Calculated properties

| formula | space group | case | functional | remark | result |
|---|---|---|---|---|---|
| dissociation of adsorbed Al(CH3)2Cl into adsorbed Al(CH3)Cl and CH3 on the Al/Ir-terminated IrAl(110) surface bearing 9.8 F atoms per nm² | - | cell cross-section 1.02 nm^2 | r²SCAN+rVV10//rev-vdW-DF2 | the same calculation in rev-vdW-DF2 missed its lab check on clean surfaces' barriers; the layer has a lower arrangement that the search missed; the barrier may be too high, as the path starts above the reactants' lowest state; the saddle has no imaginary mode on a rigid slab; the surface itself rearranges; the layer rearranges into a higher form than its reference, and a lower one may exist; the search may have missed a lower arrangement of the layer; may include a further rebuilding of the surface; an earlier saddle may be higher; further bonds break past the saddle | apparent activation energy relative to the gas-phase reactant -2.52 eV |
| rutile (titanium dioxide) | - | Tc incorporated on the Ti sublattice, charge +1, spin 1, about C2 symmetry, nucleus: O with 1 Tc at 1.90 Å and 2 Ti at 2.03 to 2.07 Å, 1.9 Å from the atom with the most spin, mean of 2 alike | r²SCAN on HSE06 geometries | in a test radical the isotropic part was over 25% off the all-electron value | isotropic ¹⁷O hyperfine constant A_iso -1.43 MHz; anisotropic ¹⁷O hyperfine coupling constant b (A∥ = a + 2b) -6.03 MHz |
| elementary step AlCl3I* → AlCl3* + I* on the Al/Cu-terminated η2-CuAl(001) surface, with cell axes ordered b < c < a | - | - | harmonic transition-state theory on r²SCAN+rVV10//rev-vdW-DF2 | the same calculation in rev-vdW-DF2 missed its lab check on barriers | log10 of the forward rate constant in s⁻¹ at 200 °C 11.2; log10 of the forward rate constant in s⁻¹ at 300 °C 11.4; log10 of the forward rate constant in s⁻¹ at 400 °C 11.6; 300 °C reverse rate constant per site at unit coverages, log10(k/s⁻¹) 7.7 |
| Ga2O3 in the amorphous state | - | O atom (bonded to 3 Ga; 2.77 Å from the defect) at interstitial H (charge +1; as a hydroxyl; nearest metals Ga at 2.3 Å, Ga at 2.4 Å, Ga at 2.4 Å, Ga at 2.5 Å and Ga at 2.9 Å) | HSE06 on r²SCAN geometries | such values missed their lab check; a learned potential made the glass | ¹⁷O quadrupolar coupling constant C_Q 6.03 MHz |
| aqueous reaction Si(OH)F2-NHSiH3 + H2PO4⁻ (Si–N scission, SiN_x cluster model) | - | 3 added explicit waters, c(etchant) = 1 mol/L, along the associative path | ωB97M-V/C-PCM//B3LYP-D4 | this method missed its lab check | Gibbs energy change ΔG for forming the prereaction complex from the separated reactants at 25 °C -2.7 kJ/mol; ΔG‡(TS1) vs. separated reactants (Si–O formation, 25 °C) 8.0 kJ/mol; ΔG(INT1, adduct) at 25 °C relative to separated reactants -5.3 kJ/mol; relative free energy of the second transition structure (H transfer) at 25 °C, with the sum of the isolated reactants set to zero 21.4 kJ/mol; free energy of intermediate 2 (an adduct) with respect to the isolated reactants at 25 °C -0.7 kJ/mol; ΔG‡ for Si-N bond cleavage via TS3 measured from the separated reactants at 25 °C 12.3 kJ/mol |
| reaction Si2H6* → SiH3SiH2* + H* on Si-terminated MnP-type RhSi(011) (axes b < a < c) precovered with 4.4 PF3 per nm² | - | cell cross-section 1.58 nm^2 | optB88-vdW//rev-vdW-DF2 | not checked against measurements; an adsorbed state may be short-lived | Δ_rE for separately adsorbed species -0.22 eV |
| single adatom of Co on Ta(110) with one quarter of its top-layer sites taken by Mn | - | - | PBEsol | the same calculation in r2SCAN+rVV10 missed its lab check on metal adatoms; the adatom is partly embedded, or the surface buckles under it; functionals disagree on its spin; the clean slab's structure differs between functionals; the added element's arrangement is assumed | atomic adsorption energy with respect to the isolated atom (negative means binding) -5.794 eV |
| OH adsorbed on Ir(111) precovered with 2.5 Me-amd per nm² | - | 1.61 nm² cell, Me-amd: N,N'-dimethylacetamidinate | RPBE//rev-vdW-DF2 | the same calculation in rev-vdW-DF2 missed its lab check on clean surfaces | energy of formation from H2O(g) and H2(g) 0.53 eV |
| N2H4 on I/Mo(110) at an I precoverage of 6.2 atoms/nm² | - | cell cross-section 1.12 nm^2 | rev-vdW-DF2 | this method missed its lab check on clean surfaces | ΔE_ads (negative for stable adsorption) -1.13 eV; change in adsorbate binding energy from the clean surface (positive = weakened, negative = strengthened) 0.61 eV |
| O at an interstitial site in a-InGaZnO4 | - | at a site where it rests at charge 0 as a peroxide ion, with O bonded to Ga at 2.05 Å, and O bonded to In at 2.15 Å, In at 2.21 Å, In at 2.65 Å, Fermi level at the conduction band minimum, against ½O2 | HISS | a learned potential made the glass; not checked against measurements, and a related check on crystals missed; one site in one model; includes a lasting rearrangement of the glass | formation energy in charge state -2 -1.59 eV |
| monoclinic hafnium oxide | - | Ta-N pair (Ta(Hf)–N(O)), most favourable atomic arrangement for each defect charge | DD-r²SCAN | the pair may not be bound; the supercell may bias an open shell's anisotropy; not checked against measurements | dΔE_f/dε for (001) in-plane biaxial strain (positive in tension), q = +3, ε_F = 0 at the VBM 46 meV/%; formation energy strain slope, uniaxial tension ∥ [100], q = +3, E_F − E_VBM = 0 63 meV/% |
| AuAl2 (purple plague) | Fm-3m, no. 225 | Mg incorporated on the Al sublattice | PBEsol on r²SCAN geometries | not checked against measurements | defect formation energy of dissolved Mg, chemical potentials fixed by bulk Mg and bulk Al 0.07 eV |
| ordered Mg0.25Zn0.75Se | P-43m, no. 215 | As incorporated on the Zn sublattice, alloy with ordered site occupancies, growth conditions best suited to forming the defect, μ_As − μ_As(elemental) = -0.01 eV, μ_Zn − μ_Zn(elemental) = -1.48 eV | r²SCAN with HSE06 band edges | not checked against measurements | defect formation energy of the +2 charge state for E_F at the valence band edge -0.09 eV; defect formation energy of the +1 charge state for E_F at the valence band edge 0.09 eV; defect formation energy of the 0 charge state for E_F at the valence band edge 1.84 eV; defect formation energy of the -1 charge state for E_F at the valence band edge 4.12 eV; defect formation energy of the -2 charge state for E_F at the valence band edge 7.00 eV; defect formation energy of the -3 charge state for E_F at the valence band edge 10.26 eV |
| 3C-silicon carbide | - | Mn incorporated on the C sublattice, +1 charge state with 2 unpaired electrons, Mn displaced to an interstitial-like position next to a vacancy | HSE06 (partly with r²SCAN force constants) + T-matrix | not checked against measurements; the defect's scattering is probably a little low; a charged defect's resonance can depend on the cell's size; leaves out scattering by the defect's spin or reorientation; from a small supercell, whose images affect the defect strongly | lowest resonant phonon-scattering frequency, sharp or broad, from the scattering phase shifts 4.4 THz |
| non-crystalline In–Ga–Zn oxide with [In]:[Ga]:[Zn] = 3:1:2 | - | O atom (neighbours In at 2.12 Å (which has 5 O), Zn at 2.15 Å (4 O), In at 2.17 Å (6 O), In at 2.29 Å (6 O)), quenched sample no. 6, free of defects, convolved with a 1 eV broadening function, energies calibrated on the observed peak of ZnO | LAK with a full core hole on r²SCAN geometries | such values missed their lab check; a learned potential made the glass | O K-edge absorption threshold (taken at a cross-section of 0.25 Mb) 531.47 eV; normalized first moment of the O K-edge XAS spectrum over 528–548 eV 538.13 eV; X-ray absorption peak energy E_p (O K edge, 1st of 2 peaks) 532.9 eV; energy position of oxygen K-edge XANES peak 2 of 2 539.4 eV |
| Si monovacancy near the interface between HfO2 and Si(001) | - | 3.0 Å into the Si from interface 2, the lower (001) face of Si against HfO2, at a site bonded to 4 Si | r2SCAN | one site in one model; a broken-symmetry spin state; the same calculation in HSE06 missed its lab check | thermodynamic charge-state transition energy (0/-1) from the top of the silicon valence band 0.54 eV |